compound & case & functional & remark & result \\
\hline
bare Cu(100) & reaction MoCl5 → MoCl4* + Cl*, 1.01 nm² cell & r²SCAN+rVV10 & not checked against measurements & ΔE, separated reactants → adsorbed products -4.84 eV \\
clean W(110) surface & HfCl4 adsorbed on a full inhibitor layer of imidazole (bound by imidazole → C3H3N2* + ½ H2; 6.1 per nm²), 1.48 nm² cell & rev-vdW-DF2//r²SCAN+rVV10 & not checked against measurements & adsorption energy of the intact molecule, negative when bound -0.91 eV \\
hydroxylated wurtzite ZnO(0001), with 5.6 bridging OH per nm² & tetrakis(ethylmethylamido)hafnium adsorbed, 1.08 nm² cell, gas at 10 Pa & transition-state theory on r²SCAN+rVV10 & not checked against measurements; includes a rearrangement of the surface; the polar slab has an unscreened field & base-10 logarithm of the equilibrium fractional coverage of the intact adsorbate at 250 °C, without reactions 0.0 \\
clean Ru(0001) surface & triethylaluminium adsorbed on a full inhibitor layer of butanethiol (bound by BuSH → C4H9S* + ½ H2; 5.7 per nm²), 1.57 nm² cell, gas at 10 Pa & transition-state theory on optB88-vdW//r²SCAN+rVV10 & not checked against measurements; with estimated vibrations & base-10 logarithm of the equilibrium fractional coverage of the intact adsorbate at 250 °C, without reactions -7.5 \\
bare TiN(100) surface & RuO4 adsorbed on a full inhibitor layer of hexafluoroacetylacetone (enol) (bound by Hhfac → C5HO2F6* + ½ H2; 2.8 per nm²), less one molecule per cell,, 1.78 nm² cell, gas at 10 Pa & transition-state theory on r²SCAN+rVV10 & not checked against measurements; its electronic state is in doubt; with estimated vibrations & base-10 logarithm of the equilibrium fractional coverage of the intact adsorbate at 250 °C, without reactions 0.0 \\
clean c-TaN(100), distorted & reaction EtOH → OEt* + H* (by O-H scission, on the surface's metal atoms; EtOH = ethanol), 1.54 nm² cell & r²SCAN+rVV10 & not checked against measurements; a structure isn't fully relaxed; the ideal slab's distortion is peculiar to this cell & ΔE, separated reactants → adsorbed products -2.54 eV \\
amorphous SiO$_2$ functionalized with 4.1 Si-CH$_3$ groups per square nanometer & reaction RuCp2 → Ru(C5H5)* + C5H5* (opening one of the surface's Si-O bonds; RuCp2 = bis(cyclopentadienyl)ruthenium), 1.45 nm² cell & r²SCAN+rVV10 & may include the release of crowding strain; one patch of a glass that a learned potential made; the slab may have a lower form & product-state length of the newly formed Ru–O bond 2.06 angstrom; product-state length of the newly formed C–Si bond 1.92 angstrom \\
Cu2O(100) with 5.6 bridging OH per nm² (a model of copper's native oxide), carrying the product of Mo(C6H6)2 → C12H11Mo* + H* (by C-H scission) & H2 adsorbed, 1.43 nm² cell & HSE06-D3(BJ)//r²SCAN+rVV10 & not checked against measurements; the precursor's own reaction is doubtful & adsorption energy of the intact molecule, negative when bound -0.13 eV \\
clean Co(0001) surface & reaction MoCl5 → MoCl5* (between the inhibitors) at a full inhibitor layer of butanal (bound by butanal → C4H7O* + ½ H2; 6.1 per nm²), less one molecule per cell,, 1.47 nm² cell & optB88-vdW//r²SCAN+rVV10 & not checked against measurements; the adsorbed precursor is ionized, so this holds only at about one per cell; the inhibitors move aside, over an unknown barrier; the reference layer relaxed to a lower form; the top may be a constrained point on the way into the layer & reaction barrier from the adsorbed state 0.60 eV \\
clean Mo(110) surface & reaction C3H9Si* + H2 → C3H10Si + H* at a full inhibitor layer of (diethylamino)trimethylsilane (bound by SiMe3(NEt2) → C4H10N* + SiC3H9*; 1.3 per nm²), 1.54 nm² cell & r²SCAN+rVV10 & the saddle may be that of another motion & atoms-in-molecules (AIM) charge of the reacting Si atom at the transition state 1.79 e \\
OH-terminated wz-CoO(0001), 5.7 bridge-bonded OH per nm², a model for cobalt's native oxide & reaction O-H* + MoO2Cl2 → O-MoO2Cl* + HCl at a full inhibitor layer of acetylacetone (enol) (bound by Hacac + OH* → C5H7O2* + H2O; 2.8 per nm²), 1.40 nm² cell, gas at 10 Pa & transition-state theory on rev-vdW-DF2//r²SCAN+rVV10 & not checked against measurements; from a constrained structure, not a true saddle; the top may be a constrained point on the way into the layer; the true top may be higher; this method nearly closes the oxide's gap; with estimated vibrations & log₁₀ of the net reaction rate per surface site (s⁻¹) at 250 °C, side reactions ignored -3.9; log₁₀ of the net reaction rate per surface site (s⁻¹) at 400 °C, side reactions ignored -0.3; log₁₀ of the net reaction rate per surface site (s⁻¹) at 550 °C, side reactions ignored 1.8 \\
OH-terminated amorphous HfO$_2$ (6.7 OH nm⁻²) & reaction C5H10F3OSi* + H* → C5H11F3OSi at a full inhibitor layer of (dimethylamino)dimethyl(3,3,3-trifluoropropyl)silane (bound by SiMe2(C2H4CF3)(NMe2) + H* → SiC5H10F3* + C2H7N; 1.7 per nm²), 1.19 nm² cell & HSE06-D3(BJ)//r²SCAN+rVV10 & r2SCAN+rVV10 missed its lab check on layers' densities and losses; one patch of a glass that a learned potential made & activation energy barrier 0.78 eV; reaction energy ΔE, products in the adsorbed state 0.71 eV; reaction energy to the separated products 2.33 eV; desorption energy of the gaseous by-product 1.62 eV \\
amorphous Al2O3 with 7.2 OH per nm² & reaction O-H* + InMe3 → O-InMe2* + CH4 (InMe3 = trimethylindium) at a full inhibitor layer of (dimethylamino)trimethylsilane (bound by SiMe3(NMe2) + H* → SiC3H9* + C2H7N; 2.7 per nm²), 1.11 nm² cell, gas at 10 Pa & transition-state theory on optB88-vdW//r²SCAN+rVV10 & not checked against measurements; from a constrained structure, not a true saddle; one patch of a glass that a learned potential made; the slab has a lower form; with estimated vibrations & k$_B$ T² d ln k/dT for the reaction from the adsorbed state at 250 °C 1.05 eV; log10 of the surface reaction rate constant relative to the adsorbed state, k in s⁻¹, T = 250 °C 1.3; log10 of the reverse rate constant in s⁻¹ at 250 °C -10.1; log10 of the reactive sticking coefficient at 250 °C -8.2 \\
disordered RuO2 layer on Ru(0001), with 3.8 OH per nm² (a model of ruthenium's native oxide) & H2O adsorbed on a full inhibitor layer of acetylacetone (enol) (bound by Hacac + OH* → C5H7O2* + H2O; 2.5 per nm²), 1.57 nm² cell & r²SCAN+rVV10 & this method missed its lab check on layers' densities and losses; one patch of a glass that a learned potential made & adsorption energy of the intact molecule, negative when bound -1.24 eV \\
Si(100)-(2×1) surface with one OH and one H per dimer and all OH groups aligned on one side of the row & reaction Si-H* + Ru(dmbd)(CO)3 → Si-Ru(CO)3(dmbd·H)* (Ru(dmbd)(CO)3 = tricarbonyl(2,3-dimethylbutadiene)ruthenium), 1.18 nm² cell & HSE06-D3(BJ)//r²SCAN+rVV10 & r2SCAN+rVV10 missed its lab check on barriers; the saddle may be that of another motion & reaction barrier from the adsorbed state 1.40 eV; transition-state energy referenced to the reactants at infinite separation 0.66 eV \\
rutile SnO$_2$(110) terminated by 4.7 terminal and 4.7 bridging OH groups per nm² & reaction O-H* + MoOCl4 → O-MoOCl3* + HCl, 1.29 nm² cell & HSE06-D3(BJ)//r²SCAN+rVV10 & not checked against measurements; other bonds change too; sensitive to the slab's thickness & ΔE, separated reactants → adsorbed products -0.98 eV; energy of the separated products relative to the separated reactants -0.47 eV; desorption energy of the gaseous by-product 0.51 eV \\